According to transition-state theory on r2SCAN+rVV10 (no better than guessing on published processes), the initial uptake of bis(2,4-dimethylpentadienyl)ruthenium after the inhibitor acetic acid (100 Pa; a layer with a one-molecule gap in each cell wherever it stays) on Ru(0001) (clean) vs. a-SiO2 (4.1 OH nm⁻²) (precursor at 10 Pa) (remark: this method missed its lab check on sticking probabilities; first steps on ideal surfaces, not a film's selectivity; one patch of a glass that a learned potential made; the slab has a lower form; this approach missed its lab check on selectivity; uptake on Ru(0001) is rough; uptake on SiO2 may be too low) has a log10 of the ratio of the uptake rate on Ru(0001) to that on SiO2 at 150 °C of -0.1 and a log10 of the ratio of the uptake rate on Ru(0001) to that on SiO2 at 250 °C of -0.5.
According to scalar-relativistic r2SCAN, the Ca–Sn pair (neutral atoms, isolated) (lowest electronic state found, spin-unrestricted) has a net number of unpaired spins at a separation of 0.3 Å of 0.00, a net number of unpaired spins at a separation of 0.35 Å of 2, a net number of unpaired spins at a separation of 0.4 Å of 2, a net number of unpaired spins at a separation of 0.45 Å of 2, a net number of unpaired spins at a separation of 0.5 Å of 2 and a net number of unpaired spins at a separation of 0.6 Å of 4.
At the rev-vdW-DF2 on r2SCAN+rVV10 geometries level, one Ne atom on free-standing monolayer 1H-MoS2 with O in place of one S of the upper face (at the transition state for passing through) (remark: bonds of the sheet break open; new bonds form within the sheet) shows a total spin magnetic moment of 2 Bohr magnetons.
According to r²SCAN, an In atom (bonded to 6 O; 3.35 Å from the defect) at interstitial H (charge -1; as H on metal; nearest metals Ga at 1.8 Å, In at 1.8 Å, In at 2.9 Å, Ga at 3.0 Å and Ga at 3.3 Å) in amorphous indium gallium oxide with an atomic In:Ga ratio of 2:1 (remark: not checked against measurements; a learned potential made the glass; usually not the lowest form at this charge; without the cell's charged background, about 0.2 eV higher per unit of positive charge; with the core hole its sign may differ) has an In 1s BE shift (initial state only) vs. mean In BE of the defect-free film of -0.02 eV and an initial-state In 1s core-level binding energy shift relative to the same atom in the defect-free structure of -0.15 eV.
At the rev-vdW-DF2 level, the CNCNC adsorbate on Ni(111) shows a shortest C–Ni bond length between adsorbate and surface of 1.86 Å, a shortest N–Ni bond length between adsorbate and surface of 2.20 Å and a longest C-N bond length in the adsorbate of 1.39 Å.
According to GGA-PBEsol, wurtzite-type GaN with lutetium substituted on 33.3% of the cation sites ((0001) film at -2% biaxial strain, one quasi-random Ga32Lu16N48 cell) (remark: not checked against measurements) has an a-axis length of 3.292 Å and a c-axis length of 5.377 Å.
At the r²SCAN level, an O atom (bonded to 1 In, 1 Ga and 2 Zn; 3.24 Å from the defect) at interstitial H (charge -1; as a hydroxyl; nearest metals Zn at 2.5 Å, Zn at 2.6 Å, In at 2.6 Å, In at 2.8 Å and Ga at 2.8 Å) in a-In–Ga–Zn–O with cation ratio In:Ga:Zn = 2:1:1 (remark: not checked against measurements; a learned potential made the glass; metals trap two of the electrons, and in HSE06 such forms are almost never as stable as charge +1; includes a lasting rearrangement of the glass; without the cell's charged background, about 0.2 eV higher per unit of positive charge; with the core hole its sign may differ) shows an O 1s BE shift (initial state only) vs. mean O BE of the defect-free film of 0.04 eV and an initial-state O 1s core-level binding energy shift relative to the same atom in the defect-free structure of -0.09 eV.
According to r2SCAN + spin-orbit coupling + Boltzmann transport with a constant mean free path, intermetallic LiPdGa2 [No. 225] (r2SCAN structure) (remark: the same calculation in r2SCAN missed its lab check) has a 295 K ordinary Hall coeff. (low field, − for electrons, + for holes) of 1.45 ×10⁻¹⁰ m³/C.